First-principles data

| crystal | symmetry | system | method | remark | result |
|---|---|---|---|---|---|
| cubic tungsten (W) | No. 229 | substitutional Cl | r2SCAN | - | point-defect relaxation volume from a 216-site supercell calculation 0.8 Å^3; distance from the point-defect atom to the closest tungsten atom 2.47 Å; off-centre displacement of the Cl defect atom from its site 0.55 Å; QTAIM charge of the Cl defect atom -0.79 e |
| orthorhombic titanium disilicide (TiSi<sub>2</sub>) | No. 70 | suspended (001)-oriented film, 1.07 nm in thickness,, lattice parameters ordered a < b < c, thickness 5 atomic layers, top face covered with an ordered layer of adsorbed nitrogen at 5.1 atoms/nm², [100] transport at 300 K | PBEsol on rescaled r2SCAN geometries | not checked against measurements | conductance per unit width in the ballistic limit (Fermi energy shifted by -0.2 eV) 6.31 G₀/nm; conductance per unit width in the ballistic limit (Fermi energy shifted by -0.1 eV) 5.24 G₀/nm; conductance per unit width in the ballistic limit (Fermi energy shifted by +0.1 eV) 6.73 G₀/nm; conductance per unit width in the ballistic limit (Fermi energy shifted by +0.2 eV) 7.66 G₀/nm |
| cubic gallium(III) arsenide | - | H–vacancy complex (H<sub>i</sub>–Vac<sub>Ga</sub>), charge -1, spin 1/2, about Cs symmetry, nucleus: As with 4 Ga at 2.45 to 2.49 Å, 4.16 Å from the atom with the most spin, mean of 2 alike | HSE06 | probably depends on the cell's size | ⁷⁵As nuclear quadrupole coupling constant 14.9 MHz; EFG asymmetry parameter η 0.73; Voronoi spin population of the atom 0.041 electrons; s-projected spin magnetization within the atom's PAW sphere 0.001 electrons; site-projected net spin of p character (PAW sphere) 0.024 electrons |
| 5-atom copper cluster supported on bare β-Mo<sub>2</sub>N(001) | - | before reaction with the surface | r2SCAN+rVV10 | this method missed its lab check; the slab's magnetism may be an artefact | energy of the heaped or upright form less the flat-lying form 1.09 eV |